| crystal | symmetry | case | method | remark | result |
|---|---|---|---|---|---|
| MgHgCd2S4 | Cm, #8 | - | MACE-MPA-0 (machine-learned potential) | - | volume 25.7 Å³/atom |
| NpSn3 | P4/mmm, #123 | calcium-on-neptunium substitution (CaNp), 1 in 8 | SevenNet-l3i5 (machine-learned potential) | - | substitution energy -0.75 eV |
| FeIrCo4 | Pmmm | (110) surface, 4.1 Å film | HSE | not the ground state | magnetic moment 1.91 μB/atom |
| V3Ag4 | Fmmm, #69 | - | r²SCAN | doubtful: the cells may differ in a second way, such as a distortion that only some of them made, so their differences needn't come from the stated change | density of states within about 0.4 eV of the Fermi level 0.855 states/eV per atom |